First-principles data

Calculations on CdCoAl4O8 (space group F-43m) with DFT-PBEsol yield a cell volume per atom of 10.0 A^3/atom.

With PET-OMat-S (machine-learned potential), we obtain for Hf2TaGe2 (space group P4/mbm) a cell volume per atom of 18.1 A^3/atom.